{"formula": "Ni3Ti-type HfPd3", "xc": "PBEsol", "cell length a [Å]": 5.584, "c-axis length [Å]": 9.154, "experimental value": "a = 5.595, c = 9.192 Å (DO24)"}
{"formula": "Lu", "sg": "P6_3/mmc, No. 194", "xc": "r2SCAN", "cell length a [Å]": 3.487, "c-axis length [Å]": 5.628, "experimental value": "a = 3.5, c = 5.55 Å (cph)"}
{"formula": "antifluorite K2Se", "sg": "Fm-3m", "xc": "LDA", "cell length a [Å]": 7.454, "experimental value": "a = 7.675 Å (C1)"}
{"formula": "TaMn2 Laves phase", "xc": "PBE", "cell length a [Å]": 4.807, "c-axis length [Å]": 7.925, "experimental value": "a = 4.864, c = 7.943 Å (C14)"}